F on O's site in amorphous In-Ga oxide (In:Ga = 1:5), at an O site originally bonded to Ga at 1.84 Å, Ga at 1.87 Å, In at 2.09 Å | HSE06 (relaxed in HSE06) (remark: a learned potential made the glass; not checked against measurements; one site in one model; includes a lasting rearrangement of the glass) | Fermi level, counted upwards from the conduction band minimum, at which the ion takes two electrons and parts into a neutral O vacancy and a distant ion (charge +1): 0.55 eV
Cl-doped amorphous In-Zn-O (one Cl_O, In:Zn = 1:3), at an O site originally bonded to Zn at 1.92 Å, Zn at 2.15 Å, In at 2.17 Å, In at 2.43 Å | HISS (remark: a learned potential made the glass; not checked against measurements; one site in one model; includes a lasting rearrangement of the glass) | Fermi level, counted upwards from the conduction band minimum, at which the ion takes two electrons and parts into a neutral O vacancy and a distant ion (charge +1): 0.54 eV
F-doped amorphous In-Ga-O (one F_O, In:Ga = 1:2), at an O site originally bonded to Ga at 1.86 Å, Ga at 1.87 Å, Ga at 2.06 Å | DD-PBE0 (remark: a learned potential made the glass; not checked against measurements; one site in one model) | Fermi level, counted upwards from the conduction band minimum, at which the ion takes two electrons and parts into a neutral O vacancy and a distant ion (charge +1): 0.34 eV
F on O's site in amorphous In-Zn oxide (In:Zn = 1:2), at an O site originally bonded to Zn at 1.93 Å, Zn at 2.07 Å, Zn at 2.07 Å, Zn at 2.15 Å, Zn at 2.16 Å | HSE06 (relaxed in HSE06) (remark: a learned potential made the glass; not checked against measurements; one site in one model) | Fermi level, counted upwards from the conduction band minimum, at which the ion takes two electrons and parts into a neutral O vacancy and a distant ion (charge +1): 0.81 eV